Relaxed structures from a DFT study of the gas-phase oxidative addition Rh(C2H4)(acac) + GeH4 → RhH(C2H4)(GeH3)(acac); acac: acetylacetonate

They can include metastable forms and fragments. Learned potentials proposed many of the starting structures.

A free molecule (7 C, 1 Ge, 15 H, 2 O and 1 Rh atoms, singlet), relaxed in ωB97X-D3(BJ):
26
pbc="F F F"
Rh 0.306 0.952 0.611
C -0.557 2.841 0.155
H 0.17 3.617 -0.106
H -1.312 2.631 -0.608
C -0.802 2.521 1.491
H -1.755 2.066 1.78
H -0.253 3.022 2.293
C 1.675 -3.07 -0.165
H 2.539 -2.791 -0.787
H 1.199 -3.968 -0.58
H 2.057 -3.29 0.844
C 0.731 -1.894 -0.083
O 1.252 -0.835 0.395
C -0.598 -2.05 -0.516
H -0.884 -3.033 -0.891
C -1.594 -1.056 -0.502
C -2.983 -1.399 -0.986
H -3.703 -1.195 -0.178
H -3.241 -0.739 -1.828
H -3.075 -2.447 -1.302
O -1.446 0.146 -0.114
Ge 2.383 1.969 0.044
H 2.589 3.42 0.528
H 3.634 1.149 0.399
H 2.238 2.003 -1.494
H 1.429 1.429 1.597
